SiO2/Si0.75Ge0.25(110) interface with the Si0.75Ge0.25 strained to Si, Si dangling bond (backed by three Si, a centre of the Pb family) near the interface, 0.9 Å into the Si0.75Ge0.25 from interface 1, total charge +1, reaction: Si-H + H on an anion → bare Si + H2 by DFT-r2SCAN (remark: one path at one site in one model; only H's modes are counted; the same calculation in HSE06 missed its lab check) → zero-point correction to the forward barrier (with hydrogen) -0.153 eV, zero-point correction to the forward barrier (with deuterium) -0.108 eV, zero-point correction to the reverse barrier (with hydrogen) 0.011 eV, zero-point correction to the reverse barrier (with deuterium) 0.008 eV, zero-point correction to the reaction energy (with hydrogen) -0.164 eV, zero-point correction to the reaction energy (with deuterium) -0.116 eV
an O vacancy near the interface of amorphous SiO2 on amorphous InGaZnO4 (model 2), 6.6 Å into the amorphous InGaZnO4 from interface 1, total charge +1, reaction: H in the O vacancy → the vacancy + H on a nearby anion by DFT-r2SCAN (remark: one path at one site in one model; the products have a lower arrangement; only H's modes are counted; not checked against measurements) → zero-point correction to the forward barrier (with hydrogen) -0.053 eV, zero-point correction to the forward barrier (with deuterium) -0.037 eV, zero-point correction to the reverse barrier (with hydrogen) -0.186 eV, zero-point correction to the reverse barrier (with deuterium) -0.131 eV, zero-point correction to the reaction energy (with hydrogen) 0.133 eV, zero-point correction to the reaction energy (with deuterium) 0.094 eV